Computed values

Formula & Space group & System & Theory & Remark & Result \\
\hline
Au$_2$CaGa$_2$Sr & P$\bar{3}$m1 & +1.5% uniaxial strain along [1-100] & DFT (PBEsol) & - & volume 22.6 A^3/atom \\
Ga$_2$N$_5$Sc$_2$Y & R$\bar{3}$m & - & DFT (PBEsol) & without LO-TO splitting & highest phonon wavenumber at q = 0 (without LO–TO splitting) 638 cm-1 \\
O$_2$Sr & C2/c & - & GLLB-SC & - & calculated E$_{gap}$ 5.59 eV \\
Co$_5$NiTi & P4/mmm & - & optB86b-vdW+SOC & - & density of states N(E) averaged over approximately E$_F$ ± 0.2 eV 1.362 states/eV per atom; max. atomic spin moment m$_s$ 1.569 μB; magnitude of the largest atomic orbital magnetic moment 0.084 μB \\
Ca$_4$CdTe$_5$ & I4/mmm & - & DFT (r2SCAN) & without LO-TO splitting & highest phonon wavenumber at q = 0 (without LO–TO splitting) 189 cm-1 \\
CaAl2Si2-type As$_2$BaCd$_2$ & - & at 1 GPa & mBEEF & - & volume 27.3 A^3/atom \\
Nb2PtPd & I4/mmm & on the lattice of Nb2PtNi & DFT (r2SCAN) & - & density of states N(E) averaged over approximately E$_F$ ± 0.2 eV 0.616 states/eV per atom; Fermi velocity averaged over the Fermi surface 5.986 10⁵ m/s; intraband plasma frequency ω$_p$ (isotropic average) 6.970 eV; ω$_p$ (basal plane) 7.083 eV; free-carrier plasma energy in the c direction 6.739 eV; orientation-averaged ρλ product 7.693 10⁻¹⁶ Ω m² \\
N$_2$OTi$_2$ & I4/mmm & - & TM & doubtful & average electron effective mass 0.29 m₀ \\
RhPt3 & Pm-3m & - & DFT (PBEsol) & - & density of states N(E) averaged over approximately E$_F$ ± 0.2 eV 1.794 states/eV per atom \\
S$_2$Se & C2 & +1.5% uniaxial strain along [010] & BEEF-vdW & doubtful: it relaxed to a cell whose proportions differ from the given one's by over 8% & energy relative to the unstrained structure 0.041 meV/atom; uniaxial tensile stress (negative in compression) 0.061 GPa \\
stannite Cu$_2$GeSe$_4$Zn & I$\bar{4}$2m & - & SG4 & - & lowest optical phonon frequency at Γ (imaginary shown as negative) 56.15 cm-1 \\
Cd$_6$S$_4$SeTe & Cm & - & DFT (r2SCAN) & - & average distance between Se and its 4 nearest neighbours 2.668 Å; average distance between Te and its 4 nearest neighbours 2.814 Å \\